First-principles data

SrPdTl (P-62m) by HSE06 hybrid DFT => energy of formation -0.64 eV per atom
TaPt2Ni (I4/mmm) by DFT (PBEsol) => energy of formation -0.68 eV per atom
WSTe (Aem2) by BEEF-vdW (remark: doubtful: it includes the strain energy of another functional's geometry) => energy of formation -0.16 eV per atom
Ti3NbN (Pm-3m) by revTPSS => energy of formation -0.76 eV per atom
grumiplucite (HgBi2S4) (C2/m) by optB88-vdW (remark: doubtful: it includes the strain energy of another functional's geometry) => energy of formation -0.52 eV per atom
Ni7Ag2 (P-62m) by r2SCAN meta-GGA => energy of formation 0.28 eV per atom
Cs3NaNb4O12 (Im-3m) by DFT-LDA (remark: doubtful: it includes the strain energy of another functional's geometry) => energy of formation -2.82 eV per atom
In2AlN2As (P3m1) by PET-OMAD-S (machine-learned potential) => energy of formation -0.17 eV per atom
tetraarsenic triselenide (As4Se3) (R-3m) by MS0 (remark: doubtful: it includes the strain energy of another functional's geometry) => energy of formation -0.04 eV per atom
Ag4SbBi (F-43m) by HSE06 hybrid DFT => energy of formation 0.10 eV per atom
CoRhH6 (R-3) by DFT (PBEsol) => energy of formation 0.12 eV per atom
Hf2ZrMoN2 (Amm2) by DFT (PBEsol) => energy of formation -1.12 eV per atom
lithium metathiogermanate (Li2GeS3) (Imm2) by DFT (PBEsol) => energy of formation -0.89 eV per atom
SnSSe (Ima2) by r²SCAN+rVV10 => energy of formation -0.39 eV per atom
Zr4IrRhCo2 (Amm2) by vdW-DF-cx (remark: doubtful: it includes the strain energy of another functional's geometry) => energy of formation -0.57 eV per atom
ordered ZnS0.25Te0.75 (P3m1) by r2SCAN meta-GGA => energy of formation -0.61 eV per atom